{"formula": "Au3Sn2Sr", "sg": "C2/m", "case": "(100) slab, film 8.3 angstroms in thickness", "xc": "HSE06 hybrid DFT", "work function φ [eV]": 3.94}
{"formula": "AgGa2Rh2", "sg": "P4/mbm", "case": "(100) slab, film 3.5 angstroms in thickness", "xc": "DFT (PBEsol)", "work function φ [eV]": 4.28}
{"formula": "CuPd2Ta", "sg": "P4/mmm", "case": "(110) slab, film 4.0 angstroms in thickness", "xc": "DFT (PBEsol)", "work function φ [eV]": 4.62}
{"formula": "C4SiTa2Ti", "sg": "P3m1", "case": "(11-20) slab, film 6.5 angstroms in thickness", "xc": "HSE06 hybrid DFT", "work function φ [eV]": 3.79}